DFT results

r2SCAN gives a neutral O vacancy in Ba6Al2O8(O2) (I4/m) (O-rich) a ΔE_f of -0.1 eV. r2SCAN gives a neutral missing titanium atom in TiIr7 (Fm-3m) (Ti-rich) a ΔE_f of 4.2 eV. r2SCAN gives a neutral Cd vacancy in CdPtRh2O6 (Cmmm) (Cd-rich) a ΔE_f of 3.0 eV. r²SCAN+rVV10 gives a neutral missing indium atom in In4Se3 (Pnnm) (In-rich) a ΔE_f of 0.7 eV.